Computed values

compound & symmetry & case & method & result \\
\hline
C & Fd-3m & Ge on C's site at the 30° Shockley partial, Burgers vector 1/6⟨112⟩, line along ⟨110⟩, glide plane (111), core structure: glide set, with its core atoms paired along the line, one defect per 10.1 Å of line & r²SCAN & dNN(Ge) at the dislocation core, q = 0 1.76 angstrom; Löwdin Q(Ge), core site, charge state 0 1.02 e; core-centre distance of the minimum-energy site, charge 0 1.8 angstrom; ΔV/V (Voronoi) of its most favorable site in the clean core (q = 0) 8.4 % \\
BAs & F-43m & Ge on As's site at the As core of the 90° Shockley partial, Burgers vector 1/6⟨112⟩, line along ⟨110⟩, glide plane (111), core structure: glide set, with the double-period reconstruction, one defect per 13.5 Å of line & r²SCAN & dNN(Ge) at the dislocation core, q = -1 2.03 angstrom; Löwdin Q(Ge), core site, charge state -1 0.40 e; core-centre distance of the minimum-energy site, charge -1 0.9 angstrom; ΔV/V (Voronoi) of its most favorable site in the clean core (q = -1) 10.3 % \\